adsorbate-free Si(001)-(2 × 1), reaction NH3(g) → NH2* + H* (dissociative adsorption) at facing atoms of two dimer rows (bare Si and bare Si), 2.36 nm² cell / r2SCAN+rVV10 / out-of-plane dipole moment change per cell from the starting surface to the transition state (outward positive): 0.37 e Å / net charge on the reacting N atom from Hirshfeld population analysis of the transition state: -0.19 e / net charge on the reacting H atom from Hirshfeld population analysis of the transition state: 0.02 e